Simulation summary

Compound & Space group & Functional & Electron-phonon coupling constant λ & Electrons' mean free path at 300 K [nm] & expt. \\
\hline
Cu3Au-type ZrIr$_{3}$ & - & r²SCAN & 0.320 & 11.21 & - \\
W & Im-3m & PBEsol & 0.304 & 17.00 & electron–phonon coupling constant = 0.25 (bcc) \\